First-principles data

When Hf0.31Al0.28Ta0.21Si0.2Ox glass is calculated with r²SCAN+rVV10 (remark: a learned potential made the glass), the density is 6.078 g/cm³, the Young's modulus is 112.538 GPa, the mean coordination of the cations is 5.215, the mean bond length is 1.928 Å and the formation energy is -3.259 eV/atom. We ran DFT-r2SCAN on non-crystalline Fe0.83B0.1Ni0.07 (remark: a learned potential made the glass) and found that its density is 7.571 g/cm³, its mean coordination is 12.42, its mean bond length is 2.528 Å and its formation energy is 0.081 eV/atom.